DFT results

Q: What does DFT-LDA give for 6H-ZnS (space group P63mc)?
A: The calculated band gap Eg is 2.17 eV.
Experimentally, it has a band gap of 3.84 eV (6H).

Task: estimate the DFT (PBE) result for TiSiC2 (space group P3m1) (remark: doubtful: it includes the strain energy of another functional's geometry).
Answer: formation enthalpy -0.14 eV atom⁻¹

Q: What does optB88-vdW give for MoCoSi (space group F-43m)?
A: The average band velocity magnitude at EF is 1.679 10⁵ m/s.

Task: estimate the SevenNet-l3i5 (machine-learned potential) result for BaCaRu2O6 (space group P4/mmm).
Answer: lowest zone-center optical phonon frequency (negative if imaginary) -94.13 cm^-1

Task: estimate the SCAN result for Cu2PbO2 (space group C2/c) (-0.75% biaxial strain in the (010) plane).
Answer: conduction-band effective mass 0.41 m_0

Q: What does DFT (PBE) give for Nb4ZrN5 (space group Immm) (remark: doubtful)?
A: The average nearest-neighbor distance is 2.196 Å and the lattice parameter c is 15.93 Å.

Q: What does DFT-LDA give for Ru3Co5 (space group Pmm2) (-1.5% biaxial strain in the (010) plane)?
A: The density of states within about 0.2 eV of the Fermi energy is 1.450 states/eV per atom, the E_strain is 11.02 meV per atom and the ⟨σ∥⟩ (tension positive) is -10.79 GPa.

Q: What does PBE+D3(BJ) give for ordered W0.25Mo0.75S2 (space group Imm2) (+1.5% uniaxial strain along [100])?
A: The average volume per atom is 17.5 Å³/atom.